DFT results

With DFT (r2SCAN), we obtain for La5Sn3P (P6_3/mcm, #193) an occupation n_5d per La atom of 1.9, a La 5d-band center vs. EF (occupied states) of -1.86 eV, an occupation n_4f per La atom of 0.1, a La 4f-band center vs. EF (occupied states) of -1.21 eV, an occupation n_5s per Sn atom of 1.4 and a Sn 5s-band center vs. EF (occupied states) of -6.70 eV.

With DFT (r2SCAN), we obtain for CaAu4As (F-43m, #216) a Drude plasma energy ħΩ_p of 3.39 eV, a root-mean-square Fermi velocity of 4.87 ×10⁵ m/s and a ρ0λ product of 21.2 ×10⁻¹⁶ Ω m².